crystal; case; functional; remark; result
thermal ALD of Ir on Ir(111) from IrCl(CO)3, then CH3CH2I, then H2; doses: 10 Pa for 2 s then 100 Pa for 10 s then 100 Pa for 10 s, with 5 s purges; a mean-field microkinetic model on r2SCAN+rVV10//rev-vdW-DF2 (worse than guessing on published processes); "this model missed its lab check; the model has no sink for the precursor's carbon, so any that stays limits growth; self-limited growth"; "net Ir GPC at 200 °C 8.9 atoms/nm²; net Ir GPC at 300 °C 11 atoms/nm²"
IrSi thermal ALD (surface: Si-terminated IrSi(011), axes: b < a < c, pulse 1: Ir(acac)(CO)2, pulse 2: SiH4); doses: 10 Pa for 2 s then 100 Pa for 10 s, with 5 s purges, acac: acetylacetonate; a mean-field microkinetic model on optB88-vdW//rev-vdW-DF2 (worse than guessing on published processes); "this model missed its lab check; growth from the precursor alone may be false; the precursor already loosens a ligand as it lands; the model has no sink for the precursor's carbon, so any that stays limits growth; saturation is unsure, as dense layers rebuild the surface; no growth of IrSi, with solid SiO2 favoured; that may be false, as this functional puts deposition too far uphill"; "net Ir GPC at 200 °C 0.069 atoms/nm²; net Si GPC at 200 °C 0.12 atoms/nm²"